{"formula": "monoclinic AgH4C2N3S2", "sg": "P21/c, No. 14", "xc": "rVV10", "formation energy from the elements [eV/atom]": -0.15}